{"compound": "ThRhSb", "space_group": "F-43m", "method": "DFT (r2SCAN)", "modulus of rigidity (G) [GPa]": 47, "tensile modulus [GPa]": 125}
{"compound": "Be2Si2As3P", "space_group": "#5", "method": "DFT (r2SCAN)", "modulus of rigidity (G) [GPa]": 67, "tensile modulus [GPa]": 160}
{"compound": "Cu9Mn3La2As7", "space_group": "#174", "method": "DFT (r2SCAN)", "modulus of rigidity (G) [GPa]": 46, "tensile modulus [GPa]": 120}
{"compound": "Al2BaTe4", "space_group": "#125", "method": "DFT (r2SCAN)", "modulus of rigidity (G) [GPa]": 14, "tensile modulus [GPa]": 36}
{"compound": "SrNiSi3", "space_group": "I4mm", "method": "DFT (r2SCAN)", "modulus of rigidity (G) [GPa]": 63, "tensile modulus [GPa]": 155}
{"compound": "Ba3Lu2O7", "space_group": "I4/mmm", "method": "DFT (r2SCAN)", "modulus of rigidity (G) [GPa]": 56, "tensile modulus [GPa]": 142}
{"compound": "MgSeO4 (magnesium selenate)", "space_group": "#62", "method": "DFT (r2SCAN)", "modulus of rigidity (G) [GPa]": 43, "tensile modulus [GPa]": 106}
{"compound": "CuEr2KSe4", "space_group": "#63", "method": "DFT (r2SCAN)", "modulus of rigidity (G) [GPa]": 30, "tensile modulus [GPa]": 75}
{"compound": "Al2Mg3Se6", "space_group": "#166", "method": "DFT (r2SCAN)", "modulus of rigidity (G) [GPa]": 19, "tensile modulus [GPa]": 48}
{"compound": "Ru2ThGe2", "space_group": "#139", "method": "DFT (r2SCAN)", "modulus of rigidity (G) [GPa]": 78, "tensile modulus [GPa]": 202}
{"compound": "cubic perovskite CaNbO3", "space_group": "Pm-3m", "method": "DFT (r2SCAN)", "modulus of rigidity (G) [GPa]": 73, "tensile modulus [GPa]": 193}
{"compound": "AlK3Sb2", "space_group": "#72", "method": "DFT (r2SCAN)", "modulus of rigidity (G) [GPa]": 9, "tensile modulus [GPa]": 23}
{"compound": "ScO (scandium(II) oxide)", "space_group": "#59", "method": "DFT (r2SCAN)", "modulus of rigidity (G) [GPa]": 59.1, "tensile modulus [GPa]": 155}
{"compound": "SnBeAg2Te4", "space_group": "#121", "method": "DFT (r2SCAN)", "modulus of rigidity (G) [GPa]": 17, "tensile modulus [GPa]": 45}
{"compound": "Be3Fe", "space_group": "#139", "system": "no spin", "method": "DFT (r2SCAN)", "modulus of rigidity (G) [GPa]": 155, "tensile modulus [GPa]": 360}
{"compound": "Mg3MnTe4", "space_group": "P-4m2", "method": "DFT (r2SCAN)", "modulus of rigidity (G) [GPa]": 13, "tensile modulus [GPa]": 36}
{"compound": "chalcopyrite cadmium silicon diarsenide", "method": "r2SCAN+rVV10", "modulus of rigidity (G) [GPa]": 34, "tensile modulus [GPa]": 89}
{"compound": "ZrCuGa", "space_group": "P63/mmc", "method": "DFT (r2SCAN)", "modulus of rigidity (G) [GPa]": 74, "tensile modulus [GPa]": 187}
{"compound": "AlInCu2Se2S2", "space_group": "#1", "method": "DFT (r2SCAN)", "modulus of rigidity (G) [GPa]": 29, "tensile modulus [GPa]": 77}
{"compound": "SnZnZr6", "space_group": "#200", "method": "DFT (r2SCAN)", "modulus of rigidity (G) [GPa]": 55, "tensile modulus [GPa]": 140}
{"compound": "CuCo6Y12", "space_group": "#204", "method": "DFT (r2SCAN)", "modulus of rigidity (G) [GPa]": 25, "tensile modulus [GPa]": 64}
{"compound": "Ti4YN6", "space_group": "#63", "method": "DFT (r2SCAN)", "modulus of rigidity (G) [GPa]": 159, "tensile modulus [GPa]": 391}
{"compound": "beta-trisilicon tetranitride", "experiment": "shear modulus = 120 GPa (β, ceramic, sintered with 2 wt% Al2O3 and 6 wt% Y2O3, over 99.5% dense), Young's modulus = 300 GPa (β, ceramic)", "method": "r2SCAN+rVV10", "modulus of rigidity (G) [GPa]": 130, "tensile modulus [GPa]": 334}
{"compound": "A-site-ordered perovskite Fe4Cu3LaO12", "method": "r2SCAN+U", "modulus of rigidity (G) [GPa]": 102, "tensile modulus [GPa]": 262}
{"compound": "AgLi3F6", "space_group": "#146", "method": "DFT (r2SCAN)", "modulus of rigidity (G) [GPa]": 27, "tensile modulus [GPa]": 70}
{"compound": "GaSc2As", "space_group": "#63", "method": "DFT (r2SCAN)", "modulus of rigidity (G) [GPa]": 53, "tensile modulus [GPa]": 132}
{"compound": "FeAsO3", "space_group": "#62", "method": "r2SCAN+U", "modulus of rigidity (G) [GPa]": 80, "tensile modulus [GPa]": 203}
{"compound": "ordered SnSe0.5S0.5", "space_group": "#11", "method": "r2SCAN+rVV10", "modulus of rigidity (G) [GPa]": 21, "tensile modulus [GPa]": 51}
{"compound": "VTaC", "space_group": "#156", "method": "DFT-PBEsol", "modulus of rigidity (G) [GPa]": 120, "tensile modulus [GPa]": 310}
{"compound": "NaAlP", "space_group": "C2/m", "method": "DFT (r2SCAN)", "modulus of rigidity (G) [GPa]": 23, "tensile modulus [GPa]": 59}
{"compound": "Pt3Cr3Ti2", "space_group": "#47", "method": "DFT (r2SCAN)", "modulus of rigidity (G) [GPa]": 98, "tensile modulus [GPa]": 248}
{"compound": "CaNaP", "space_group": "#216", "method": "DFT (r2SCAN)", "modulus of rigidity (G) [GPa]": 26, "tensile modulus [GPa]": 65}